{"formula": "tetragonal Mg6 Mn1 O8 Zn1", "sg": "P4/mmm", "xc": "r2SCAN+U", "one-dimensional rms displacement of Mg atoms at 0 K [angstrom]": 0.048, "one-dimensional rms displacement of Zn atoms at 0 K [angstrom]": 0.039, "one-dimensional rms displacement of Mn atoms at 0 K [angstrom]": 0.039, "one-dimensional rms displacement of O atoms at 0 K [angstrom]": 0.052}
{"formula": "hexagonal Cl6 O1 Yb4", "sg": "P63mc", "xc": "r²SCAN", "one-dimensional rms displacement of Yb atoms at 0 K [angstrom]": 0.040, "one-dimensional rms displacement of O atoms at 0 K [angstrom]": 0.056, "one-dimensional rms displacement of Cl atoms at 0 K [angstrom]": 0.059}
{"formula": "rhombohedral terbium(III) formate (Tb(HCO2)3)", "sg": "R3m", "xc": "r²SCAN", "one-dimensional rms displacement of Tb atoms at 0 K [angstrom]": 0.032, "one-dimensional rms displacement of H atoms at 0 K [angstrom]": 0.146, "one-dimensional rms displacement of C atoms at 0 K [angstrom]": 0.061, "one-dimensional rms displacement of O atoms at 0 K [angstrom]": 0.064}
{"formula": "Cd3BeS4", "sg": "P-43m", "xc": "r²SCAN", "one-dimensional rms displacement of Cd atoms at 0 K [angstrom]": 0.045, "one-dimensional rms displacement of Be atoms at 0 K [angstrom]": 0.072, "one-dimensional rms displacement of S atoms at 0 K [angstrom]": 0.051}